Computed values

La3Os intermetallic (space group Pnma, #62) (r²SCAN meta-GGA geometry, axes labelled b, a, c from longest to shortest) was studied in LAK + Boltzmann transport with a constant mean free path (remark: not checked against measurements), where its orbital magnetoresistance with the field perpendicular to the current (three-axis average, field × mean free path = 100 T nm) equals 7.1 %, its orbital magnetoresistance with the field perpendicular to the current (three-axis average, field × mean free path = 1000 T nm) equals 140 %, its orbital magnetoresistance with field parallel to current (average of three axes, B times mean free path = 100 T nm) equals 3.7 % and its orbital magnetoresistance with field parallel to current (average of three axes, B times mean free path = 1000 T nm) equals 43 %.

Within r2SCAN molecular dynamics, one impact of a neutral 5 eV Cl atom on rearranged form of amorphous SiO2 with F (incident along the normal, aimed at a point 0.1 Å from the highest Si atom, on a line that passes 0.89 Å from F 0.8 Å above the top and 0.10 Å from Si 0.4 Å below the top, slab at 0 K, depths below the host's highest atom, negative above it) (remark: one trajectory, not a mean; a learned potential made the glass) is found to have an instantaneous projectile kinetic energy (t = 112.4 fs) of 0.02 eV, an instantaneous projectile kinetic energy (t = 154.3 fs) of 0.19 eV, an instantaneous projectile kinetic energy (t = 190.3 fs) of 0.86 eV and an instantaneous projectile kinetic energy (t = 217.3 fs) of 0.93 eV.

Within a mean-field microkinetic model on r2SCAN+rVV10//rev-vdW-DF2 (worse than guessing on published processes), thermal ALD of NiSi2 on Si-terminated NiSi2(111) from NiCp(NO), then SiHCl3, then H2 (doses: 10 Pa for 2 s then 100 Pa for 10 s then 100 Pa for 10 s, with 5 s purges) (remark: this model missed its lab check; growth from the precursor alone may be false; the model has no sink for the precursor's carbon, so any that stays limits growth; some by-products' volatility is assumed; saturation is unsure, as dense layers rebuild the surface; no growth of NiSi2, with solid SiO2 favoured; that may be false, as this functional puts deposition too far uphill; not yet steady) is found to have a net Ni gain per ALD cycle at a substrate temperature of 300 °C of 0.069 atoms/nm² and a net Si gain per ALD cycle at a substrate temperature of 300 °C of 0.031 atoms/nm².

Sr- and O-deficient SrHfO3 perovskite (1 V_Sr and 1 V_O in 8 formula units) (most stable configuration found, fully relaxed, Pm symmetry, pseudocubic a ≤ b ≤ c, clamped single-domain values at 0 K) was studied in LDA (remark: the same calculation in r2SCAN+rVV10 missed its lab check), where its min. principal dielectric constant (static) equals 21.0, its intermediate principal value of the static permittivity tensor equals 24.5 and its ε_static (largest eigenvalue) equals 26.1.

An O atom (bonded to 3 In at 2.06 to 2.24 Å) in amorphous oxide of In and Zn in the atomic ratio 5:1 (quenched, defect-free, sample ID 1) was studied in r2SCAN with semicore states (remark: such values missed their lab check; a learned potential made the glass), where its electric quadrupole coupling constant C_Q of the O-17 nucleus equals 5.36 MHz.

the Al(C2H5)2(acac) fragment on mixed-terminated (Al/Rh) RhAl(110) (acac: acetylacetonate) was studied in optB88-vdW//rev-vdW-DF2 (remark: the same calculation in rev-vdW-DF2 missed its lab check on binding energies), where its adsorption Gibbs free energy ΔG_ads(T, p) at T = 200 °C and p = 10 Pa, harmonic approximation equals -0.05 eV, its adsorption Gibbs free energy ΔG_ads(T, p) at T = 300 °C and p = 10 Pa, harmonic approximation equals 0.30 eV and its adsorption Gibbs free energy ΔG_ads(T, p) at T = 400 °C and p = 10 Pa, harmonic approximation equals 0.65 eV.

an excess Cu atom in non-crystalline La2Si2O7 (E_F − E_VBM = E_g/2) was studied in r2SCAN+rVV10 on r2SCAN geometries (remark: not checked against measurements; a learned potential made the glass), where its q of the most stable charge state equals 1 e.

Within r2SCAN+rVV10, Y-Ta co-doped m-Hf0.5Zr0.5O2 (P21/c), 3.12 cat% Y and 3.12 cat% Ta (zero pressure, one Hf15Zr15YTaO64 SQS) (remark: not checked against measurements) is found to have a bulk modulus K (VRH) of 175 GPa and a Hill-averaged shear modulus of 98 GPa.

Within PBEsol ΔSCF on r2SCAN+rVV10 geometries, a Si atom (bonded to 2 H and 2 Cl, and to O of the surface) of intact adsorbed SiH2Cl2 on hydroxyl-terminated α-Al2O3(0001) at a bridging OH coverage of 15.3 nm⁻² (adsorbed at a surface density of 0.73 × 10¹⁴ per cm²) (remark: its lab check passed, but had no case like this; a bond of the surface opens) is found to have a Si 2p3/2 core-electron binding energy (CEBE) from the adsorbate-free substrate's vacuum level on a scale anchored to one measured line of 106.19 eV.

Within HSE06, an O vacancy in amorphous Ga-Zn oxide (Ga:Zn = 1:1) (mean over 6 sites with 1 Ga + 3 Zn around the O site, Fermi level at the conduction band minimum, against ½O2) (remark: a learned potential made the glass; not checked against measurements) is found to have a formation energy of the defect in the 0 charge state of 3.93 eV.

The H_{i} defect in bixbyite In2O3 (space group Ia-3, #206) (charge +1, C1 symmetry, local vibrational mode: the 4th highest of 4, mostly of atoms other than the defect's H, in a phonon gap) was studied in r2SCAN (remark: its lab check passed, but had no case like this), where its vibrational frequency in the harmonic approximation equals 282 cm^-1 and its ¹⁸O-labelled mode wavenumber in the harmonic approximation (label replacing one ¹⁶O at 0.99 Å from the H of the defect) equals 272 cm^-1.

Within r2SCAN molecular dynamics, the recoil ejection of Si from the surface of clean Si0.5Ge0.5(100) with the p(2×2) buckled-dimer reconstruction (kick along the outward normal to the Si atom, which has 2 Si-Ge and 1 Si-Si bonds to the surface and lies 0.90 Å below the highest atom, 1.22 nm² cell at 0 K, one trajectory after a recoil of 6.718 eV) is found to have a ΔPE at 88.49 fs of 5.88 eV, a ΔPE at 116.31 fs of 6.01 eV and a ΔPE at 156.06 fs of 6.01 eV.